| Formula | Symmetry | Case | Method | Remark | Result |
|---|---|---|---|---|---|
| InSb3Te6 | - | chlorine on the tellurium site (ClTe) (site 5 of 6) in a sheet, substituted fraction x = 1/12 | DFT (LDA) | doubtful: it includes the strain energy of another functional's geometry | substitution energy -0.9 eV |
| wurtzite GeSi | P6_3mc | (11-20) surface plane, 11.9 Å film with H-terminated surfaces | DFT (LDA) | - | ionisation energy 4.6 eV |
| lanthanum copper oxysulfide | P4/nmm | (100) surface plane, 4.0 Å thick film | DFT-PBE | - | specific surface energy 0.7 J m-2 |
| Mo3ReTe8 | Pmm2 | neutral Mo vacancy (site 3 of 3), 24-atom cell, from the pure elements | optB88-vdW | doubtful: it includes the strain energy of another functional's geometry | formation energy 2.7 eV |
| CuPt-ordered AlInP2 | - | (11-20) surface plane, 6.1 Å thick film | PET-OMAD-S (machine-learned potential) | - | specific surface energy 0.9 J m-2 |
| lanthanum aluminum oxide | I4/mcm | neutral aluminum-site vacancy (VAl), periodic cell with 40 atoms | DFT-PBE | doubtful | total magnetic moment per cell 2.995 Bohr magnetons |
| Co2Fe3 | Fmmm | (010) surface plane, 6.0 Å thick film | PET-OMat-S (machine-learned potential) | - | specific surface energy 2.4 J m-2 |
| Nb2W3 | Fmmm | (010) surface plane, 9.1 Å thick film | DFT-r2SCAN | - | work function φ 4.7 eV |
| Al2AsP | R3m | (11-20) surface plane, 17.7 Å thick film | HSE06@PBE | - | theoretical E_gap 1.7 eV |
| Bi2BrI5 | Cm | neutral bismuth self-interstitial (Bi_i), 24-atom cell, μi = μi(pure element) | r²SCAN+D3(BJ) | doubtful: it includes the strain energy of another functional's geometry | formation energy 1.7 eV |
| Al2As3Ga4P3 | P3m1 | neutral aluminum antisite on the phosphorus site (AlP) (site 3 of 3), 36-atom cell, μi = μi(pure element) | MACE-MPA-0 (machine-learned potential) | - | formation energy 2.1 eV |
| LiNaNbPS6 | R3 | - | DFT-PBEsol | - | theoretical E_gap 0.7 eV |
| MgPb3 | P-6m2 | (11-20) surface plane, 5.3 Å thick film | optB88-vdW | - | specific surface energy 0.5 J m-2 |
| As4Ga5Sb | R3m | (11-20) surface plane, 4.1 Å thick film | DFT-PBEsol | doubtful: it includes the strain energy of another functional's geometry | specific surface energy 0.5 J m-2 |
| GeMoSi | P2_1/m | - | DFT-PBE | - | atomic volume 15 Å³ per atom |
| L12 FeNi3 | Pm-3m | (111) surface plane, 6.0 Å thick film | DFT-PBEsol | doubtful | spin polarisation of the electronic states near the Fermi level -54.21 % |
| C15 Mn2Zr | Fd-3m | neutral manganese-site vacancy (VMn), Zr-rich limit, 24-atom supercell | DFT-PBEsol | - | formation energy 2.5 eV |
| Mg3O5Zn2 | C2/m | - | DFT-PBE | - | atomic volume 10 Å³ per atom |
| CuO2Sn | P4mm | two-dimensional crystal, 2-layer | DFT-PBE | doubtful | electronic DOS in a window of about ±0.2 eV centered on the Fermi energy 0.361 states/eV per atom |
| fcc elemental silver | - | (111) surface plane, 12.0 Å thick film | SCC-DFTB (tight binding) | - | electronic DOS in a window of about ±0.2 eV centered on the Fermi energy 0.355 states/eV per atom |
| AlAsBSb | R3m | (11-20) surface plane, 3.9 Å thick film | DFT-PBE | - | ionisation energy 5.3 eV |
| Cs2HgS2 | P2_1/c | aluminum on the mercury site (AlHg), substituted fraction x = 1/6 | DFT (LDA) | doubtful: it includes the strain energy of another functional's geometry | substitution energy 0.4 eV |
| Zn5SeTe4 | R3m | (11-20) surface, 8.5 Å film | DFT-HSE06 | - | electron affinity χ 3.1 eV |
| γ-germanium(IV) nitride | - | - | HSE06+D3(BJ) | - | theoretical width of the largest electronic gap close to EF 3.439 eV; theoretical electronic gap between occupied and empty levels 3.439 eV |